[r2SCAN+rVV10] (0001) face of beta-Si₃N₄ carrying 6.0 NH₂ sites and 6.0 NH sites per nm², gain peak (mostly the scissor of NH2 bonded to two Si) in the infrared difference spectrum (after less before, reacting groups only, field normal to the surface, 20 cm-1 line width) of the step N-MoF5* + N2H4 → N-MoF4(NHNH2)* + HF (earlier: MoF6 binds at N-H and loses F as HF; one surface proton had also moved), cell area 1.5 nm² (remark: not checked against measurements; the product may have lower forms): gain in integrated IR intensity per cell, taken as that of one line of matching height = 30 km/mol
[r2SCAN+rVV10] α-cristobalite SiO2(101) with 4.9 single silanols per nm², gain peak (mostly the O-H stretch of hydrogen-bonded OH bonded to Si) in the infrared difference spectrum (after less before, reacting groups only, field normal to the surface, 20 cm-1 line width) of the step O-H* + RuCp2 → O-Ru(C5H5)* + CpH, 1.6 nm² cell (remark: not checked against measurements; the product may have lower forms): gain in integrated IR intensity per cell, taken as that of one line of matching height = 17 km/mol
[r2SCAN+rVV10] otherwise H-passivated Si(001)-(2×1) surface, gain peak (mostly the Ge-H stretch of GeH bonded to Ge and two Si) in the infrared difference spectrum (after less before, reacting groups only, field normal to the surface, 20 cm-1 line width) of the step H2O(g) → OH* + H* (at the two atoms of one dimer (bare Ge and bare Ge)), cell area 2.4 nm² (remark: not checked against measurements; this method's intensities are noisy on Si and Ge, and weak ones by twofold or more; the product may have lower forms): gain in integrated IR intensity per cell, taken as that of one line of matching height = 26 km/mol
[r2SCAN+rVV10] Ge(100)-(2×1):H with one H bonded to each Ge of every dimer, gain peak (mostly the C-H stretch of CH3 bonded to N; the higher in wavenumber of 2 such) in the infrared difference spectrum (after less before, reacting groups only, field normal to the surface, 20 cm-1 line width) of the step Ge-H* + SiMe3(NMe2) → Ge-NMe2* + SiHMe3, cell area 1.3 nm² (remark: not checked against measurements; this method's intensities are noisy on Si and Ge, and weak ones by twofold or more; the product may have lower forms): gain in integrated IR intensity per cell, taken as that of one line of matching height = 24 km/mol